Calculated properties

DFT-r2SCAN gives the Mn-C pair (Mn on Ru's site and interstitial C) in Ru (space group #194) (96-site cell, d_pair = 3.34 Å, 3 host neighbors in common, CN(C–Ru) = 6) a shortest carbon-ruthenium distance of 1.99 Å.